Simulation summary

ScGaAl₂N₄ [Cm]
functional: SevenNet-l3i5+D3(BJ) (machine-learned potential)
min. optical phonon freq. at Γ (imag. as negative): 165.5 cm-1